Computed values

compound  symmetry  system  functional  remark  substitutional energy [eV]
germanium  -  point defect B_Ge, substituted fraction x = 1/32  r2SCAN meta-GGA  -  0.9
2H-WSSe  -  point defect Cl_Se, substituted fraction x = 1/8  MACE-MPA-0+D3(BJ) (machine-learned potential)  -  0.2
TaNbO5  Pm  point defect W_Nb, substituted fraction x = 1/4  DFT-LDA  doubtful: it includes the strain energy of another functional's geometry  2.1
ordered Mg0.5Hg0.5Se  R3m  point defect P_Se (next to 1 Hg and 3 Mg), substituted fraction x = 1/14  DFT (PBEsol)  -  2.3
Ga4TeSSe2  P3m1  Br substituting for S, 1 in 4  PBE+D3(BJ)  -  0.9
Pt3TeSe5  P31m  point defect Ag_Pt, substituted fraction x = 1/9  PET-OMat-S (machine-learned potential)  doubtful: it includes the strain energy of another functional's geometry  1.5
disilver fluoride  P-3m1  point defect B_F, substituted fraction x = 1/9  WC  doubtful: it includes the strain energy of another functional's geometry  5.1
C15 HfZn2  -  point defect Mo_Hf, substituted fraction x = 1/8  DFT (PBEsol)  -  0.4